Computed values

At the SCAN+rVV10 level, MnRuNiAl (space group F4̄3m) shows a net magnetic moment μ of 1.01 μ_B/atom.

At the revTPSS level, W₃Ta (space group R3̄m) (remark: doubtful: it includes the strain energy of another functional's geometry) shows a formation energy per atom of -0.07 eV per atom.

At the DFT (PBEsol) level, Cd₃Hg₂STe₄ (space group R3m) shows a formation energy per atom of -0.30 eV per atom.

According to r2SCAN meta-GGA, Hf₂Ru (space group P4/mmm) has a volume per atom of 18.6 Å^3/atom.

At the HSE06 hybrid DFT level, InAl₄P₄As (space group R3m) (+2% [11̄00] uniaxial strain, lateral dimensions fixed) shows a theoretical smallest direct gap of 2.635 eV.

According to DFT (PBEsol), Ta₂AuMg (space group P4/mmm) has a formation energy per atom of 0.18 eV per atom.

According to N12, Ba₂SH₂ (space group I4/mmm) has a volume per atom of 22.1 Å^3/atom.

At the r2SCAN meta-GGA level, Hf2SnAs3 (space group P-4m2) (on the lattice of Hf2GeAs3) (remark: doubtful) shows a bulk resistivity × MFP, c direction of 47.21 10⁻¹⁶ Ω m².

According to GLLB-SC, BeZn2CdTe4 (space group P-42m) has an electron effective mass of 0.15 mₑ.

At the DFT (PBEsol) level, Sc₂YGaN₄ (space group C2/m) (lattice fixed to that of Sc₂InGaN₄) (remark: doubtful) shows a static dielectric constant κ of 84.5.

According to DFT (PBEsol), tin(IV) oxide (space group Pbca) has a maximum phonon frequency at Γ (simulation cell) of 707.8 cm-1.

At the OFR2 level, Pt₃CuAl₂ (space group P3m1) (lattice fixed to that of Ag₃CuAl₂) shows a density of states within about 0.2 eV of the Fermi energy of 0.515 states/eV per atom.

At the r2SCAN+SOC level, In₂B₂AsSb₃ (space group P4̄m2) shows a volume per atom of 24.4 Å^3/atom.

At the optB88-vdW level, RbNa₂H₂F (space group I4/mmm) shows a volume per atom of 17.5 Å^3/atom.

At the HSE06 hybrid DFT level, Ca2Pt3Au (space group R-3m) shows a volume per atom of 19.3 Å^3/atom.

At the DFT (PBEsol) level, MgZn₄S₃Te₂ (space group Imm2) (+1% uniaxial deformation along [100]) (remark: without LO-TO splitting) shows an ω_max(Γ) of 347 cm-1.